DFT (PBE) predicts that In5AlPSb5 (Cm) (-1% uniaxial strain along [100]) has a theoretical band-gap energy of 0.00 eV.